Task: estimate the PBE0-D3(BJ) result for the gas-phase reaction GaCl3(CO) → GaCl3 + CO (remark: this method missed its lab check).
Answer: bond dissociation energy at 298 K (as an enthalpy) 32.6 kJ mol⁻¹ and reaction entropy at 298 K and 1 bar 129 J/(mol K)

Task: estimate the PBE0-D3(BJ) result for the gas-phase reaction ZrCp(OH)3 → ZrCp(OH)2 + OH (remark: not checked against measurements).
Answer: bond dissociation energy at 298 K (as an enthalpy) 475.3 kJ mol⁻¹ and reaction entropy at 298 K and 1 bar 122 J/(mol K)

Q: What does ωB97M(2)//PBE0-D3(BJ) give for the gas-phase reaction AlCl2(hmds) → AlCl2 + hmds (hmds: bis(trimethylsilyl)amido) (remark: not checked against measurements)?
A: The bond dissociation energy at 298 K (as an enthalpy) is 474.8 kJ mol⁻¹.

Q: What does ωB97M(2)//PBE0-D3(BJ) give for the gas-phase reaction Hf(SiH3)(NMe2)3 → Hf(NMe2)3 + SiH3 (remark: not checked against measurements)?
A: The bond dissociation energy at 298 K (as an enthalpy) is 304.6 kJ mol⁻¹.

Q: What does ωB97M(2)//PBE0-D3(BJ) give for the gas-phase reaction AuMe3(vtms) → AuMe3 + SiMe3(vinyl) (vtms: vinyltrimethylsilane) (remark: this method missed its lab check)?
A: The bond dissociation energy at 298 K (as an enthalpy) is 97.2 kJ mol⁻¹.

Q: What does PBE0-D3(BJ) give for the gas-phase reaction ZnMe(OAc) → ZnMe + OAc (remark: not checked against measurements)?
A: The bond dissociation energy at 298 K (as an enthalpy) is 418.4 kJ mol⁻¹ and the reaction entropy at 298 K and 1 bar is 153 J/(mol K).

Task: estimate the CCSD(T)//PBE0-D3(BJ) result for the gas-phase reaction BH3(SMe2) → BH3 + Me2S.
Answer: bond dissociation energy at 298 K (as an enthalpy) 103.0 kJ mol⁻¹

Q: What does ωB97M-V//PBE0-D3(BJ) give for the gas-phase reaction WBr2 → WBr + Br (remark: a ground state's spin is unsure)?
A: The bond dissociation energy at 298 K (as an enthalpy) is 368.1 kJ mol⁻¹, the ΔGr at 298 K and 1 bar is 335 kJ mol⁻¹, the ΔGr at 500 K and 1 bar is 311 kJ mol⁻¹ and the ΔGr at 700 K and 1 bar is 287 kJ mol⁻¹.

Task: estimate the ωB97M-V//PBE0-D3(BJ) result for the gas-phase reaction Zr(NMe2)3(OMe) → Zr(NMe2)2(OMe) + NMe2 (remark: not checked against measurements).
Answer: bond dissociation energy at 298 K (as an enthalpy) 364.6 kJ mol⁻¹, ΔGr at 298 K and 1 bar 308 kJ mol⁻¹, ΔGr at 500 K and 1 bar 268 kJ mol⁻¹ and ΔGr at 700 K and 1 bar 229 kJ mol⁻¹

Q: What does CCSD(T)//PBE0-D3(BJ) give for the gas-phase reaction PCl2(NEtMe) → PCl2 + NEtMe (remark: not checked against measurements)?
A: The bond dissociation energy at 298 K (as an enthalpy) is 304.4 kJ mol⁻¹.

Task: estimate the PBE0-D3(BJ) result for the gas-phase reaction Si(NMe2)(OH)3 → Si(OH)3 + NMe2 (remark: not checked against measurements).
Answer: bond dissociation energy at 298 K (as an enthalpy) 403.4 kJ mol⁻¹ and reaction entropy at 298 K and 1 bar 191 J/(mol K)

Q: What does PBE0-D3(BJ) give for the gas-phase reaction Hf(NMe2)4(thf) → Hf(NMe2)4 + THF (thf: tetrahydrofuran) (remark: not checked against measurements)?
A: The bond dissociation energy at 298 K (as an enthalpy) is 44.7 kJ mol⁻¹ and the reaction entropy at 298 K and 1 bar is 194 J/(mol K).